First-principles data

Q: What does r²SCAN give for the (010) surface of Pd6ZnIn5 [C2/m] (6.8 Å film) (remark: doubtful: the k-mesh, or the interpolation on it, may be too coarse)?
A: The work function is 4.4 eV.